{"formula": "triclinic Bi24PtS48Sb7", "sg": "P1, No. 1", "xc": "r2SCAN+rVV10", "remark": "the magnetic order is undecided", "largest atom-resolved magnetic moment [μB]": 0.35, "magnetization [T]": 0.01, "energy of the lowest non-ferromagnetic order relative to the ferromagnetic state [meV per magnetic atom]": 0.0}
{"formula": "cubic Fe3NNi2", "sg": "P4_132, No. 213", "xc": "r2SCAN", "largest atom-resolved magnetic moment [μB]": 2.60, "magnetization [T]": 1.80, "spin polarization ratio at the Fermi energy (absolute value) [%]": 86, "energy of the lowest non-ferromagnetic order relative to the ferromagnetic state [meV per magnetic atom]": 106}
{"formula": "Y4MgS2", "sg": "Cmcm", "xc": "r2SCAN+rVV10", "remark": "the magnetic order is undecided", "largest atom-resolved magnetic moment [μB]": 0.05, "magnetization [T]": 0.03, "spin polarization ratio at the Fermi energy (absolute value) [%]": 1}
{"formula": "V3Te4", "sg": "C2/m", "xc": "r2SCAN", "remark": "the magnetic order is undecided", "largest atom-resolved magnetic moment [μB]": 2.31, "magnetization [T]": 0.48, "spin polarization ratio at the Fermi energy (absolute value) [%]": 98, "energy of the lowest non-ferromagnetic order relative to the ferromagnetic state [meV per magnetic atom]": 1}
{"formula": "τ-B6Ni23", "xc": "r2SCAN", "largest atom-resolved magnetic moment [μB]": 1.03, "magnetization [T]": 0.00, "spin polarization ratio at the Fermi energy (absolute value) [%]": 0.00, "energy of the lowest non-ferromagnetic order relative to the ferromagnetic state [meV per magnetic atom]": -18}
{"formula": "monoclinic Co4GaY4", "sg": "C2/m, No. 12", "xc": "r2SCAN+rVV10", "remark": "the magnetic order is undecided", "largest atom-resolved magnetic moment [μB]": 1.41, "magnetization [T]": 0.00, "spin polarization ratio at the Fermi energy (absolute value) [%]": 0.00, "energy of the lowest non-ferromagnetic order relative to the ferromagnetic state [meV per magnetic atom]": 0.0}
{"formula": "Mg2Ti7O15", "sg": "P21/m", "xc": "r2SCAN", "largest atom-resolved magnetic moment [μB]": 0.46, "magnetization [T]": 0.08, "spin polarization ratio at the Fermi energy (absolute value) [%]": 99}
{"formula": "tetragonal CrNi15Sb4", "sg": "P4/mmm, No. 123", "xc": "r2SCAN", "remark": "the magnetic order is undecided", "largest atom-resolved magnetic moment [μB]": 2.66, "magnetization [T]": 0.19, "spin polarization ratio at the Fermi energy (absolute value) [%]": 30, "energy of the lowest non-ferromagnetic order relative to the ferromagnetic state [meV per magnetic atom]": 0.0}